Simulation summary

1. scandium silicide Sc<sub>8</sub>Si (I4/mmm, no. 139): DFT (r2SCAN) cell length a 9.874 Å, c-axis lattice parameter 4.201 Å, density 3.143 g/cc, average nearest-neighbour interatomic distance 3.075 Å, avg. distance from Sc to its 12 NNs 3.199 Å
2. intermetallic HfCo<sub>3</sub>Al<sub>2</sub> (P-3m1, no. 164), Hf<sub>Al</sub>[0] center (next to 3 Al, 8 Co and 3 Hf), 36-atom cell, from the pure elements: DFT-PBEsol formation energy E<sub>f</sub> 0.79 eV
3. CaYNi2As2 (P63/mmc), Mn substituting for Ni, 1 in 12: DFT (r2SCAN) ΔE<sub>sub</sub> 0.79 eV
4. lithium scandium thallium fluoride LiScTl<sub>2</sub>F<sub>6</sub> (Fm-3m, no. 225), V<sub>Tl</sub>[0] center, 40-atom cell: DFT-PBEsol (remark: doubtful) net μ<sub>spin</sub> per cell 0.119 Bohr magnetons, maximum local spin moment 0.020 Bohr magnetons
5. ordered CdS<sub>0.625</sub>Te<sub>0.375</sub> (Cm, no. 8), N<sub>S</sub> center (site 5 of 5), 1 in 10: BLYP (remark: doubtful: it includes the strain energy of another functional's geometry) ΔE<sub>sub</sub> 3.26 eV
6. Ni3Zn3Ga (R-3m), Hg substituting for Ga, 1 in 4: DFT-PBEsol DOS within ~0.4 eV of E<sub>F</sub> 0.442 states/eV per atom
7. Fe6Co5Ni, (10-10) film, about 10 Å thick ({211} on the underlying cubic axes), with Ru for the outermost Fe: DFT (r2SCAN) (remark: doubtful: this method may have relaxed the cell to another structure than the given one) workfunction 4.37 eV
8. Rh5Ge7 (I4mm), neutral Ge vacancy (site 3 of 3), 36-atom cell, Ge-rich: hybrid DFT (HSE06) (remark: doubtful: it includes the strain energy of another functional's geometry) formation energy E<sub>f</sub> 2.07 eV
9. Sc6Ag5Bi (Immm), neutral Ag vacancy (site 1 of 3), 24-atom cell, from the pure elements: DFT-PBEsol (remark: doubtful: it relaxed to a cell whose proportions differ from the given one's by over 8%) formation energy E<sub>f</sub> 1.35 eV
10. strontium vanadium oxide SrV<sub>2</sub>O<sub>6</sub> (C2/m, no. 12), (110) slab, 13.4 Å film: SCAN+rVV10 (remark: doubtful: the cells may differ in a second way, such as a distortion that only some of them made, so their differences needn't come from the stated change) CBM depth below vacuum 4.22 eV
11. ordered InCl<sub>0.25</sub>I<sub>0.75</sub> (Cmmm, no. 65), V<sub>Cl</sub>[0] center, 32-atom cell: DFT (r2SCAN) (remark: doubtful: the cell's symmetry or starting geometry may have kept it from a lower structure) average outward relaxation of the first-neighbor shell around the defect -0.527 Å, maximum displacement of a host atom from its unrelaxed position 1.489 Å
12. intermetallic V<sub>2</sub>MoCr (Fm-3m, no. 225), (110) slab, 6.3 Å film: hybrid DFT (HSE06) theoretical energy gap 0.00 eV